Simulation summary

uncoated GaN(10-10) substrate, ordered monolayer of the thiol C10H5F17S (R-SH → RS* + H*, R = 1H,1H,2H,2H-perfluorodecyl, H* on a surface anion), packing density 2.03 molecules/nm², 1 per supercell; rev-vdW-DF2; no. of gauche bonds in tails 0 per cell; average number of bonds to the surface 1 per molecule; adsorbate–substrate bond distance r(S–Ga) 2.25 angstrom
clean β-Mo2N-structure W2N(001), tetragonal phase, ordered monolayer of the carboxylic acid C5H10O2 (R-COOH → RCOO* + ½ H2, R = butyl), packing density 5.46 molecules/nm², 1 per supercell; rev-vdW-DF2; no. of gauche bonds in tails 0 per cell; average number of bonds to the surface 2 per molecule; bond length ⟨r(O_mol–W_surf)⟩ 2.10 angstrom
adsorbate-free Ni(111) surface, ordered monolayer of the thiol C11H24S (R-SH → RS* + ½ H2, R = undecyl), packing density 5.5 molecules/nm², 2 per supercell; rev-vdW-DF2; no. of gauche bonds in tails 0 per cell; average number of bonds to the surface 3 per molecule; bond length ⟨r(S_mol–Ni_surf)⟩ 2.27 angstrom
adsorbate-free Al(111) surface, ordered monolayer of the thiol C11H22S (R-SH → RS* + ½ H2, R = undec-10-enyl), packing density 3.63 molecules/nm², 1 per supercell; rev-vdW-DF2; no. of gauche bonds in tails 0 per cell; average number of bonds to the surface 2 per molecule; bond length ⟨r(S_mol–Al_surf)⟩ 2.45 angstrom
bare Pt(111), ordered monolayer of the sulfonic acid C4H10O3S (R-SO3H → RSO3* + ½ H2, R = butyl), 3.75 molecules per nm², 1 per cell; rev-vdW-DF2; no. of gauche bonds in tails 0 per cell; average number of bonds to the surface 2 per molecule; bond length ⟨r(O_mol–Pt_surf)⟩ 2.14 angstrom
bare Ga2O3(010) in its β phase, ordered monolayer of the phosphonic acid C10H6F17O3P (R-PO(OH)2 → RPO3H* + H*, R = 1H,1H,2H,2H-perfluorodecyl, H* on a surface anion), packing density 1.46 molecules/nm², 1 per supercell; rev-vdW-DF2 (remark: protons moved, so the layer isn't quite the equation's product); no. of gauche bonds in tails 1 per cell; average number of bonds to the surface 2 per molecule; bond length ⟨r(O_mol–Ga_surf)⟩ 1.86 angstrom
adsorbate-free Ag(111) surface, ordered monolayer of the amine C8H19N (R-NH2 → RNH2*, R = octyl), packing density 4.63 molecules/nm², 1 per supercell; rev-vdW-DF2; no. of gauche bonds in tails 0 per cell; average number of bonds to the surface 1 per molecule; adsorbate–substrate bond distance r(N–Ag) 2.52 angstrom
H-passivated Ge(111) surface with one H per top-layer Ge, ordered monolayer of the alkyne C14H26 (Ge-H* + R-C≡CH → Ge-CH=CHR*, R = dodecyl), packing density 4.81 molecules/nm², 2 per supercell; rev-vdW-DF2; no. of gauche bonds in tails 0 per cell; average number of bonds to the surface 1 per molecule; bond length ⟨r(C_mol–Ge_surf)⟩ 1.96 angstrom